According to r2SCAN+U, at the ground state's structure, Cs2LiLuCl6 (Fm-3m) has an estimated depth of Ce³⁺'s 5d level below the conduction band of 1.72 eV.